Simulation summary

1. HfO2 (Pca21), C on O's site next to a vacancy of O, charge +3, spin 1/2, on the O site with 3 Hf at a mean 2.10 Å and the O site with 4 Hf at a mean 2.18 Å, about C1 symmetry, nucleus: Hf with 6 O at 2.02 to 2.18 Å, 2.99 Å from the atom with the most spin: PBEsol on HSE06 geometries (remark: the electron may be partly the host's own; the isotropic part lacks core polarization) ¹⁷⁷Hf Fermi contact hyperfine interaction 15.9 MHz, axial part (A∥ − A_iso)/2 of the ¹⁷⁷Hf hyperfine tensor 2.68 MHz